Simulation summary

With HSE06 + transition-state theory with a kT/h prefactor, we obtain for a near-interface V_O at the cation-terminated In0.5Ga0.5As(001)/Al2O3 interface (5.8 Å into the amorphous Al2O3 from interface 1, the upper cation-terminated (001) face of In0.5Ga0.5As against Al2O3, total charge +2, reaction: H in the O vacancy + H on a nearby anion → the vacancy + H2) (remark: one path at one site in one model; not checked against measurements) an order of magnitude, log10(k/s⁻¹), of the forward rate with zero-point vibrational energy correction at 125 °C of 7.6 and an order of magnitude, log10(k/s⁻¹), of the forward rate with zero-point vibrational energy correction at 400 °C of 10.0.
With DFT-r2SCAN, we obtain for yttrium at the lithium position (Y_Li) in rhombohedral LN [No. 161] a no. of unpaired e⁻ (charge +2) of 0.0 and a no. of unpaired e⁻ (charge +1) of 1.
With rev-vdW-DF2 on r2SCAN+rVV10 geometries, we obtain for the reaction Si-CH3 + CH3OH → Si-OCH3 + CH4 of one molecule with one Si-CH3 bond in organosilicate glass (SiCOH) with two methyl groups to three Si (modelled as Si27C18O45H54) (at the bond with the lowest transition state found) (remark: barely checked against measurements; the glass is a bond-switching model; probably about 0.2 eV too low, to judge by coupled cluster on molecules) an activation energy relative to the molecule's lowest-energy state next to the bond of 1.97 eV.
With HSE06 on r2SCAN geometries, we obtain for an O atom (bonded to 3 In and 1 Ga; to 2 In and 1 Ga without the defect; 3.10 Å from the defect) at an O vacancy holding one H (charge +1; as H on metal; the missing O was bonded to 4 In; nearest metals In at 2.0 Å, In at 2.1 Å, In at 2.2 Å, In at 2.8 Å and In at 3.7 Å) in amorphous indium gallium zinc oxide with an atomic ratio of In:Ga:Zn = 4:1:1 (remark: such values missed their lab check; a learned potential made the glass) a NQCC C_Q for ¹⁷O of 2.84 MHz.
Calculations on off-center substitutional Zr at the Al site in tetragonal copper dialuminide (CuAl2) [No. 140] with r2SCAN + defect scattering theory (remark: not checked against measurements; a host atom left its site as it relaxed) yield a direction-averaged residual resistivity per atomic percent in the dilute limit of 12.3 μΩ cm per at.%, an a-axis residual resistivity per atomic percent in the dilute limit of 12.9 μΩ cm per at.% and a residual resistivity increase per at.% of defects along [001], dilute limit of 11.1 μΩ cm per at.%.
Calculations on a boron–magnesium defect pair (B_Ga–Mg_Ga) in wurtzite gallium(III) nitride [No. 186] (charge -1, C1 symmetry, local vibrational mode: the 2nd highest of 8) with DFT-r2SCAN (remark: may lie within the host's longitudinal optical band) yield a Δω_harm (¹¹B→¹⁰B at defect B) of 11.2 cm^-1.
Calculations on the [Ba(NH3)(H2O)8]²⁺ complex in water (capped square antiprismatic, singlet) with B3LYP-D4/C-PCM with no outer waters yield a barium–ammonia bond length of 2.914 Å, a min. Ba–water bond length of 2.824 Å and a d_max(Ba–OH2) of 2.915 Å.
Calculations on a suspended 5-cation-layer-thick membrane cut parallel to the (101) plane of polar orthorhombic HfO2 (Pmn2_1) (indexed with a = 3.4 Å, b = 5.1 Å, c = 3.8 Å, no adsorbates, positive and negative faces defined by the polarization of the unrelaxed slab) with r2SCAN+rVV10 (remark: not checked against measurements; the film left that phase as it relaxed, and what it became depends on the search) yield an avg. O bond length (O CN = 2, negative polar face) of 2.01 Å, an avg. O Bader charge (bound to 2 cations, negative polar face) of -1.27 e, an avg. O bond length (O CN = 3, negative polar face) of 2.08 Å and an avg. O Bader charge (bound to 3 cations, negative polar face) of -1.31 e.
Calculations on free-standing pristine h-BN monolayer with one Ni adatom with r2SCAN+rVV10 (remark: not checked against measurements) yield a penetration barrier through the sheet from the landing site of 5.18 eV.
Calculations on surface-bound AlCl on the (111) facet of rhodium (periodic surface cell of 1.01 square nanometres) with r2SCAN+rVV10//rev-vdW-DF2 (remark: not checked against measurements; the slab's lower magnetic state isn't used) yield a coverage-averaged adsorption energy at 1.0/nm², per adsorbate, negative when stable of -3.87 eV, a coverage-averaged adsorption energy at 7.9/nm², per adsorbate, negative when stable of -4.22 eV, a coverage-averaged adsorption energy at 8.9/nm², per adsorbate, negative when stable of -4.06 eV and a coverage-averaged adsorption energy at 9.9/nm², per adsorbate, negative when stable of -3.90 eV.
With ωB97M-V/SMD//B3LYP-D4 with no outer waters, we obtain for the [Hg(H2O)6]²⁺ complex in water (octahedral, S = 0) a minimum Hg–water Wiberg bond order of 0.12 and a largest Hg–O(water) Wiberg bond index of 0.13.
Calculations on the gas-phase ion-pair formation e⁻ + SnH2(OMe) → SnH(OMe)⁺ + H⁻ + e⁻ with CCSD(T)//ωB97X-D3(BJ) (remark: not checked against measurements) yield a 0 K thermochemical threshold energy of 9.37 eV.